DFT results

At the r²SCAN+rVV10 level, a slab model of the orthorhombic Pca21 HfO2 (011) surface (free-standing, 8 cation layers) (polar axis c, 1×2 cell, with 1 × (OH⁻ added on the positive face and H⁺ added on the negative face) per 74 Å² cell) (remark: not checked against measurements) shows an average bond length of OH coordinated to 1 cation on the negatively polarized surface of 1.94 Å and a mean q_Bader of OH bound to 1 cation (P− surface) of -0.64 e.